r²SCAN+rVV10 gives ZrCl4/Ni(100), clean surface (molecular adsorption, coverage 1.04 nm⁻²) (remark: this method missed its lab check) an adsorption energy (negative if bound) of -3.41 eV.
rev-vdW-DF2 gives the band of the antisymmetric C-H stretch of CH2 bonded to C and N (the higher in wavenumber of 2 such; 2 modes per cell) at the reacting site after the step Hf(NEtMe)4 → Hf(NEtMe)3* + NEtMe* on clean Ge(100)-p(2×2) with buckled dimers (1.3 nm² surface cell) (remark: the product may have lower forms) a harmonic wavenumber (intensity-weighted mean) of 2924 cm-1.
r²SCAN with HSE06 band edges + a hydrogenic model with r²SCAN's band mass predicts that a chlorine dopant on a selenium site (ClSe) in cubic Zn4SeS3 (P-43m, #215) (atomically ordered alloy, growth limit most favourable to defect formation, chlorine and selenium chemical potentials of -2.07 and -1.7 eV, respectively, measured from the elements) (remark: not checked against measurements) has a formation energy with Fermi level at valence band top (charge 0) of 1.68 eV.
rev-vdW-DF2 gives H substituting for one Al atom in the top layer of Al/Rh-terminated RhAl(110) (vacancy formation included, H at the side of the vacancy) (remark: this method missed its lab check on pure metals) a substitution energy (H taken from gaseous ½ H2, Al returned to solid Al) of 2.45 eV and a segregation energy (from the like site 4.3 Å deep, negative if this site is favored) of -0.39 eV.